Simulation summary

Task: estimate the rev-vdW-DF2 result for the reaction Rh(Me-amd)(CO)2* → Rh(CH3NC(CH3)NCH2)(CO)2* + H* on Rh(111) precovered with 7.6 CO per nm² (1.57 nm² cell, Me-amd: N,N'-dimethylacetamidinate) (remark: this method missed its lab check on clean surfaces' barriers).
Answer: activation energy (E_a) relative to the adsorbed reactant state 0.45 eV and coverage-induced shift of the transition-state energy from its clean-surface value, both relative to the gas phase 0.68 eV

Task: estimate the optB88-vdW//rev-vdW-DF2 result for the reaction Ir(C2H4)2(acac)* → Ir(C2H4)(acac)* + C2H4* on Ir(211) precovered with 7.7 CO per nm² (1.82 nm² cell, acac: acetylacetonate) (remark: the same calculation in rev-vdW-DF2 missed its lab check on clean surfaces' barriers; DFT didn't follow the whole path).
Answer: activation energy (E_a) relative to the adsorbed reactant state 1.32 eV and TS energy vs. gas-phase reactant 0.18 eV

Task: estimate the RPBE//rev-vdW-DF2 result for the bond-breaking step MoO2Br2* → MoO2Br* + Br* on oxygen-precovered molybdenum (321), 10.8 O nm⁻² (1.11 nm² of surface per periodic cell) (remark: the layer rearranges into a higher form than its reference, and a lower one may exist).
Answer: activation energy (E_a) relative to the adsorbed reactant state 0.38 eV and TS energy vs. gas-phase reactant -0.68 eV

Q: What does rev-vdW-DF2 give for the elementary step SiH3CH3* → SiH2CH3* + H* on NbSi2(10-12) (Si termination) with CH3 pre-adsorbed at 7.8 per nm² (1.53 nm² of surface per periodic cell) (remark: this method missed its lab check on clean surfaces' barriers; the surface itself rearranges; the barrier may be far too high, as the path may not begin at the reactant's lowest pose; the layer rearranges into a higher form than its reference, and a lower one may exist; may include a further rebuilding of the surface)?
A: The activation energy (E_a) relative to the adsorbed reactant state is 0.34 eV.

Task: estimate the rev-vdW-DF2 result for the reaction Co(PF3)3* → Co(PF3)2* + PF3* on Co/Si-terminated CoSi2(110) (remark: this method missed its lab check).
Answer: activation energy (E_a) relative to the adsorbed reactant state 0.82 eV

Task: estimate the rev-vdW-DF2 result for the reaction Ru(tmm)(CO)3* → Ru(CH2C(CH)CH2)(CO)3* + H* on Ru(0001) precovered with 7.5 CO per nm² (1.59 nm² cell, tmm: trimethylenemethane) (remark: this method missed its lab check on clean surfaces' barriers).
Answer: activation energy (E_a) relative to the adsorbed reactant state 0.42 eV, TS energy vs. gas-phase reactant -2.29 eV and coverage-induced shift of the transition-state energy from its clean-surface value, both relative to the gas phase 0.74 eV

Task: estimate the RPBE//rev-vdW-DF2 result for Si3H8* → SiH3SiH2* + SiH3* over CoSi(100) terminated by Co and Si, cyclopentadienyl precoverage 1.9 nm⁻² (1.56 nm² of surface per periodic cell) (remark: an adsorbate has partly split; an adsorbed state may be short-lived; it may split as it lands).
Answer: activation energy (E_a) relative to the adsorbed reactant state 0.33 eV

Task: estimate the r2SCAN+rVV10//rev-vdW-DF2 result for Al(N(CH3)2)3* → Al(N(CH3)2)2* + N(CH3)2* on the mixed Al/Ni-terminated (110) surface of NiAl with 6.1 Cl/nm² preadsorbed (1.64 nm² of surface per periodic cell) (remark: the same calculation in rev-vdW-DF2 missed its lab check on clean surfaces' barriers; the layer rearranges into a higher form than its reference, and a lower one may exist; the search may have missed a lower arrangement of the layer).
Answer: activation energy (E_a) relative to the adsorbed reactant state 1.01 eV, TS energy vs. gas-phase reactant -1.56 eV and coverage-induced shift of the transition-state energy from its clean-surface value, both relative to the gas phase 0.45 eV

Q: What does rev-vdW-DF2 give for the reaction Al(Me-amd)Cl* → AlCl* + Me-amd* on Al/Cu-terminated θ-CuAl2(101) (Me-amd: N,N'-dimethylacetamidinate) (remark: this method missed its lab check; the surface itself rearranges; DFT didn't follow the whole path)?
A: The activation energy (E_a) relative to the adsorbed reactant state is 0.43 eV.

Q: What does optB88-vdW//rev-vdW-DF2 give for cleavage of Si2H6* into SiH3SiH2* and H* on NiSi(111) with Ni/Si termination and 1.9 preadsorbed Cp per nm² (1.54 nm² of surface per periodic cell) (remark: the same calculation in rev-vdW-DF2 missed its lab check on clean surfaces' barriers; getting through the layer probably has a higher barrier)?
A: The activation energy (E_a) relative to the adsorbed reactant state is 0.22 eV, the reverse barrier referenced to the products adsorbed separately is 1.58 eV and the TS energy vs. gas-phase reactant is -0.36 eV.

Q: What does optB88-vdW//rev-vdW-DF2 give for the reaction Si3H8* → SiH3SiHSiH3* + H* on Si-terminated tetragonal MoSi2(112) precovered with 8.1 Cl per nm² (1.24 nm² cell) (remark: the same calculation in rev-vdW-DF2 missed its lab check on clean surfaces' barriers; the surface itself rearranges; the layer has a lower arrangement that the search missed; the layer rearranges into a higher form than its reference, and a lower one may exist; may include a further rebuilding of the surface)?
A: The activation energy (E_a) relative to the adsorbed reactant state is 2.01 eV.

Q: What does r2SCAN+rVV10//rev-vdW-DF2 give for the reaction HfH(cyclo[CCHCHCHCH])(NH)Cl* → Hf(cyclo[CCHCHCHCH])(NH)Cl* + H* on Hf/N-terminated HfN(100) (remark: the same calculation in rev-vdW-DF2 missed its lab check)?
A: The activation energy (E_a) relative to the adsorbed reactant state is 0.66 eV.

Task: estimate the RPBE//rev-vdW-DF2 result for the reaction Al(iPr-amd)I* → Al(iPr-amd)* + I* on Al-terminated Ni2Al3(10-11) (iPr-amd: N,N'-diisopropylacetamidinate) (remark: the top lies below the separated reactants or products).
Answer: activation energy (E_a) relative to the adsorbed reactant state -0.31 eV

Task: estimate the r2SCAN+rVV10//rev-vdW-DF2 result for SiH2Cl2* scission to SiHCl2* + H* on Si-terminated IrSi (011) (axis convention b < a < c) precovered by 5.1 F nm⁻² (1.57 nm² of surface per periodic cell) (remark: the same calculation in rev-vdW-DF2 missed its lab check on clean surfaces' barriers; it may split as it lands).
Answer: activation energy (E_a) relative to the adsorbed reactant state 0.06 eV

Task: estimate the r2SCAN+rVV10//rev-vdW-DF2 result for the reaction H2* → 2 H* on Al-terminated RuAl(100) precovered with 7.4 CH3 per nm² (1.07 nm² of surface per periodic cell) (remark: the same calculation in rev-vdW-DF2 missed its lab check on clean surfaces' barriers; a stray imaginary mode, so a lower structure may lie near).
Answer: activation energy (E_a) relative to the adsorbed reactant state 0.92 eV

Task: estimate the rev-vdW-DF2 result for the surface reaction Mo(NH3)(PF3)4(ads) → Mo(NH2)(PF3)4(ads) + H(ads) on the Mo/N-terminated (001) plane of β-Mo2N (remark: this method missed its lab check).
Answer: activation energy (E_a) relative to the adsorbed reactant state 0.66 eV

Task: estimate the rev-vdW-DF2 result for the CH3* → CH2* + H* step on IrAl(110) with Al/Ir termination and a CH3 precoverage of 7.8 nm⁻² (1.02 nm² of surface per periodic cell) (remark: this method missed its lab check on clean surfaces' barriers).
Answer: activation energy (E_a) relative to the adsorbed reactant state 0.67 eV, reverse barrier referenced to the products adsorbed separately 0.94 eV and coverage-induced shift of the transition-state energy from its clean-surface value, both relative to the gas phase 1.27 eV

Task: estimate the RPBE//rev-vdW-DF2 result for the surface reaction TaCl5_ad → TaCl4_ad + Cl_ad on Al-terminated Al3Ta(110) in the presence of 17.9 coadsorbed Ta per nm² (1.4 nm² of surface per periodic cell) (remark: an adsorbed state may be short-lived; it may split as it lands; further bonds break past the saddle).
Answer: activation energy (E_a) relative to the adsorbed reactant state 0.02 eV